Calculated properties

Task: estimate the r²SCAN result for LaMg3Ga2 (P6/mmm).
Answer: volume per atom 23.1 Å3/atom

Task: estimate the r²SCAN result for double perovskite MnMgLa$_{2}$O$_{6}$.
Answer: theoretical density 6.45 g/cm3, energy above the lowest-energy combination of other phases -75 meV atom⁻¹ and crystal binding energy relative to isolated atoms 6.18 eV atom⁻¹

Q: What does r2SCAN, with independent particles give for γ-Nb$_{4}$N$_{3}$ (I4/mmm, tetragonal)?
A: The k$_{film}$(248 nm) is 2.00 and the 248 nm refractive index (RI) of the film is 2.03.

Q: What does r²SCAN give for Ti2WIn (Fm-3m)?
A: The theoretical density is 9.58 g/cm3, the energy above the lowest-energy combination of other phases is 107 meV atom⁻¹, the crystal binding energy relative to isolated atoms is 5.05 eV atom⁻¹ and the DOS at E$_{F}$ is 0.71 per eV per atom.

Task: estimate the r²SCAN result for Pr2PdGa7 (P-4m2).
Answer: volume per atom 19.5 Å3/atom

Q: What does r2SCAN+rVV10, with independent particles give for Bi$_{2}$La$_{3}$Se (P$\bar{3}$m1, trigonal)?
A: The k$_{film}$(193 nm) is 2.16 and the 193 nm refractive index (RI) of the film is 1.52.

Q: What does r²SCAN give for OsTi$_{5}$ (C2/m, monoclinic)?
A: The second-highest principal plasma energy divided by the highest is 0.87, the solar absorptance of a flat surface is 44 %, the luminous transmittance in daylight (10 nm film) is 19 %, the quasi-static Q$_{LSPR}$ (−ε$_{1}$/ε$_{2}$) at 633 nm is 0.00, the optical reflectivity at a wavelength of 633 nm is 51 % and the reflectance contrast between polarisations at 633 nm is 3 points.

Task: estimate the r2SCAN, from the optical spectrum result for MgRh6As4 (P-6m2).
Answer: plasma frequency of the Drude term 2.84 eV

Q: What does r²SCAN give for Ti3MoN4 (Pm-3m)?
A: The root mean square Fermi velocity is 6.18 10⁵ m/s, the plasma frequency ω$_{p}$ along a is 7.48 eV, the ω$_{p}$,b is 7.48 eV and the c-axis plasma energy ħω_p is 7.48 eV.

Task: estimate the r²SCAN result for the (130) surface of LaY5Cu4 (P4/m).
Answer: work function 3.12 eV

Q: What does r²SCAN give for TiHf$_{2}$O$_{6}$ (C2/c, monoclinic)?
A: The rigidity modulus is 70 GPa and the Young's modulus E is 174 GPa.

Q: What does r²SCAN give for rock-salt SnAs (Fm-3m)?
A: The rigidity modulus is 43 GPa and the Young's modulus E is 108 GPa.

Task: estimate the BSE on r2SCAN result for Ag$_{3}$AsS$_{4}$ (silver thioarsenate) (Pmn2$_{1}$, orthorhombic).
Answer: sulfur K-edge XANES linear dichroic signal 0.37 Mb and BSE core-exciton binding energy of the first S K-edge peak 0.6 eV

Task: estimate the r²SCAN result for a (101)-oriented surface of Ti$_{2}$SrRaO$_{6}$ (P4/mmm, tetragonal).
Answer: E$_{surf}$ 0.92 J/m²

Q: What does Boltzmann equation in r2SCAN+U give for Ti$_{3}$Ni$_{34}$O$_{40}$ (I4/mmm, tetragonal)?
A: The mean relative phonon linewidth at room temperature (BTE, r2SCAN+U) is 1.86 %.

Task: estimate the r2SCAN, for the best-conducting or the mean polarisation result for Li$_{2}$Cs$_{2}$As (P$\bar{3}$m1, trigonal).
Answer: photon energy at which the imaginary part of the interband dielectric function reaches 1 (highest-conductivity polarization or polarization average) 0.87 eV and lowest plasmon energy for the electric field along the most conductive direction or averaged over directions 0.85 eV